DFT results

Cu6GaAl (P-6m2); r2SCAN meta-GGA; cell volume per atom: 12 Å3/atom
CaLa<sub>2</sub>Pt<sub>4</sub>Ga<sub>3</sub> (No. 115); r2SCAN meta-GGA; DOS(E<sub>F</sub>) (with SOC): 0.64 per eV per atom
BaAl2S4 (I422); r2SCAN+rVV10; cell volume per atom: 25 Å3/atom
Sr<sub>3</sub>CaSb<sub>2</sub> (No. 71); r2SCAN+rVV10; number of electrons in occupied 5s states per Sb atom: 1.8; band center ε_5s − E<sub>F</sub> of occupied Sb states: -9.26 eV; number of electrons in occupied 5p states per Sb atom: 5.0; band center ε_5p − E<sub>F</sub> of occupied Sb states: -2.41 eV